Formula & System & Theory & Al-N distance (bond to the leaving group) [Å] & Al-F distance (new bond) [Å] & Angle between the new bond and the bond to the leaving group [degrees] \\
\hline
the first intermediate in the aqueous cleavage of the Al-N bond of Al(OH)2(H2O)-NHAl(OH)2(H2O) (a cluster model of AlN) by HF2⁻ & 3 further explicit waters, etchant at 1 mol/L, a path on which the metal first binds the new group; at this point: with the bond whole and a new group other than water on the metal & B3LYP-D4/C-PCM & 1.899 & 1.707 & 108 \\